PET-MAD-S 1.6+D3(BJ) (machine-learned potential) predicts that a nanosheet of Cd2PCl (+2.4% in-plane uniaxial strain perpendicular to the shortest lattice vector, other dimensions fixed) has an E(ε) − E(0) of 3.440 meV atom⁻¹ and a uniaxial stress (tension positive) of 1.160 N/m.

DFT-PBEsol gives Mg2CdZn2S5 (Imm2) an effective mass of electrons of 0.20 m_0.

DFT-PBEsol gives Li4PCl (R-3m) ((0001)-plane biaxial strain: +2%) an E(ε) − E(0) of 3.020 meV atom⁻¹ and an average in-plane stress (tensile positive) of 1.429 GPa.

PET-OMAD-S (machine-learned potential) gives Au3Cu (Pm-3m) (+2% strain applied along the [001] axis) an E(ε) − E(0) of 1.426 meV atom⁻¹ and a σ (uniaxial, tension positive) of 1.513 GPa.